| compound | space group | case | method | remark | result |
|---|---|---|---|---|---|
| a-HfO<sub>2</sub> (6.7 F/nm²) | - | surface Hf atom (bonded to 4 O and 2 F, and to O of the adsorbate; 3.3 Å below the adsorbate-free surface's top heavy atom) beside intact adsorbed hexafluoroacetylacetone (enol), θ = 0.84 nm⁻² | PBEsol ΔSCF on r2SCAN+rVV10 geometries | its lab check passed, but had no case like this; one small patch, and a learned potential made the glass; the surface is metastable, as it has a lower form; its calibration, in a metal, may not carry over; a bond of the surface opens; less sure for a transition metal in a compound | core-level Hf 4f7/2 binding energy (from the vacuum level of the adsorbate-free surface, calibrated to one measured line) 22.40 eV |
| amorphous Ga-Zn oxide (Ga:Zn = 2:1) | - | Ga atom (with a share of the trapped electrons; neighbours O at 1.90, 1.98, 2.03 and 2.18 Å; nearest metal Ga at 2.53 Å; 1.55 Å from the defect) at an O vacancy with one H 2.6 Å away (charge -1; as H on metal; the missing O was bonded to 3 Ga; the metals nearest to the vacant site are Ga at 1.4 Å, Ga at 1.6 Å, Ga at 2.2 Å, Ga at 3.4 Å and Zn at 3.4 Å) | r2SCAN ΔSCF | not checked against measurements; a learned potential made the glass; metals trap two of the electrons; without the cell's charged background, about 0.2 eV higher per unit of positive charge | core-level Ga 2p binding-energy shift (relative to its element's mean in the defect-free film) -0.43 eV |
| Mo<sub>3</sub>Si | Pm-3n | Fe-for-Si substitution | r²SCAN | not checked against measurements | solution energy (against bulk Fe and bulk Si) 1.66 eV |
| Zn<sub>4</sub>SeS<sub>3</sub> | P-43m | P interstitial, ordered alloy | r²SCAN | this charge state isn't settled | distance from the P atom to its nearest neighbour, S (charge +1) 2.15 Å |